Calculated properties

According to DFT (PBEsol), Re diffusion along the symmetrical [1-10] tilt boundary (Σ = 3, (111) boundary plane) in body-centred cubic Mo (remark: the same calculation in r2SCAN missed its lab check) has a Q ∥ [1-10] (incl. any defect formation) of 2.28 eV, a Q ∥ [11-2] (incl. any defect formation) of 2.55 eV, an activation energy difference relative to bulk diffusion, along the easiest direction of -2.03 eV and an activation energy of the triple product sδD_gb minus that of bulk diffusion (easiest direction) of -2.49 eV.

At the RPBE level, Al diffusion along the Σ9 (221)[1-10] symmetric tilt grain boundary in fcc Rh (remark: the same calculation in r2SCAN missed its lab check) shows a Q ∥ [1-10] (incl. any defect formation) of 1.54 eV, a Q ∥ [11-4] (incl. any defect formation) of 2.04 eV, an activation energy difference relative to bulk diffusion, along the easiest direction of -1.67 eV and an activation energy of the triple product sδD_gb minus that of bulk diffusion (easiest direction) of -1.74 eV.

According to r2SCAN meta-GGA, Re diffusion in bulk hcp Ru (remark: this method missed its lab check) has an activation enthalpy of diffusion, including any defect formation enthalpy of 5.30 eV.

At the rev-vdW-DF2 level, lattice diffusion of Co in Cu (remark: the same calculation in r2SCAN missed its lab check) shows an activation enthalpy of diffusion, including any defect formation enthalpy of 2.10 eV.

According to DFT (PBEsol), O grain-boundary diffusion in bcc W, Σ9 (114)/[1-10] symmetric tilt boundary (remark: the same calculation in r2SCAN missed its lab check) has a Q ∥ [1-10] (incl. any defect formation) of 0.99 eV, a Q ∥ [22-1] (incl. any defect formation) of 3.10 eV, an activation energy difference relative to bulk diffusion, along the easiest direction of 0.78 eV and an activation energy of the triple product sδD_gb minus that of bulk diffusion (easiest direction) of -2.18 eV.

At the RPBE level, Nb diffusion along the Ir(111)/Ti-terminated TiN(111) coincidence interface (surface cell ratio 16:13, misorientation 13.9°, ε1 = 0.8% and ε2 = 0.8% in TiN) (remark: the same calculation in r2SCAN missed its lab check; an idealized interface; metastable, as the host can rebuild around the defect) shows a Q ∥ [-101] (incl. any defect formation) of 3.59 eV, a Q ∥ [1-21] (incl. any defect formation) of 3.59 eV, an activation energy difference relative to bulk diffusion, along the easiest direction of -0.51 eV and an activation energy of the triple product sδD_gb minus that of bulk diffusion (easiest direction) of -0.35 eV.